First-principles data

When Mo2CoIr5 in Amm2 is calculated with r²SCAN, the bulk resistivity times mean free path along the axis where the product is largest is 20.0 ×10⁻¹⁶ Ω m².
We ran r2SCAN+rVV10 on Ac2Ga2S in R-3m and found that its bulk resistivity times mean free path along the axis where the product is largest is 35.7 ×10⁻¹⁶ Ω m².
We ran r²SCAN on V2AuGa in P4/nmm and found that its bulk resistivity times mean free path along the axis where the product is largest is 154 ×10⁻¹⁶ Ω m².
We ran r²SCAN on Co2PtSb6 in P-31m and found that its bulk resistivity times mean free path along the axis where the product is largest is 22.7 ×10⁻¹⁶ Ω m².
We ran r²SCAN on Y2NbRu2 in Immm and found that its bulk resistivity times mean free path along the axis where the product is largest is 22.6 ×10⁻¹⁶ Ω m².
When SrNi2Rh in R3m is calculated with r²SCAN, the bulk resistivity times mean free path along the axis where the product is largest is 83.7 ×10⁻¹⁶ Ω m² and the spin polarisation of the current is 72 %.
We ran r²SCAN on V4Cr2Si3C3 in C2/c and found that its bulk resistivity times mean free path along the axis where the product is largest is 24.1 ×10⁻¹⁶ Ω m².
We ran r²SCAN on MoFe6Al5 in Immm and found that its bulk resistivity times mean free path along the axis where the product is largest is 29.8 ×10⁻¹⁶ Ω m².